Hf₃As₂S₃ in P6̄2m
functional: LDA
remark: doubtful: it includes the strain energy of another functional's geometry
formation energy: -1.21 eV per atom

MoTaGeSi₃ in Amm2
functional: r2SCAN
formation energy: -0.30 eV per atom

B₂S₂Te in I4₁md
functional: PET-MAD-S 1.6 (machine-learned potential)
formation energy: -0.25 eV per atom

CoAs in P6₃/mmc
functional: PBEsol
formation energy: -0.34 eV per atom
lab value: CoAs (Pnma): formation enthalpy = -56.9 kJ/mol

Pt₆CoHf in P4/mmm
functional: vdW-DF-cx
remark: doubtful: it includes the strain energy of another functional's geometry
formation energy: -0.56 eV per atom

Na3NbS4 in I-43m
functional: revTPSS
formation energy: -1.12 eV per atom

Mn2PF in R-3m
functional: PBEsol
remark: not the ground state
formation energy: -0.57 eV per atom

NiCs₂AsI in Ima2
functional: LDA
formation energy: -0.62 eV per atom

W₅TaN₆ in C2/m
functional: MACE-MPA-0 (machine-learned potential)
formation energy: -0.35 eV per atom

Li₂GeMoS₆ in R3̄
functional: LAK
remark: doubtful: it includes the strain energy of another functional's geometry
formation energy: -0.54 eV per atom

Ni₆FeCu in Cmmm
functional: PBEsol
formation energy: -0.03 eV per atom

SnGe₇Pb₄ in Cm
functional: revPBE
remark: doubtful: it includes the strain energy of another functional's geometry
formation energy: 0.24 eV per atom

B₃N₂Sb in P31m
functional: rev-vdW-DF2
formation energy: -0.25 eV per atom

In6NI3 in Fm-3m
functional: LAK
remark: doubtful: it includes the strain energy of another functional's geometry
formation energy: 0.03 eV per atom

GeSi₇ in Cm, space group Cm before optimization
functional: r2SCAN
remark: doubtful: it includes the strain energy of another functional's geometry
formation energy: 0.01 eV per atom

α-PtTi
functional: PBEsol
remark: doubtful: it includes the strain energy of another functional's geometry
formation energy: -0.92 eV per atom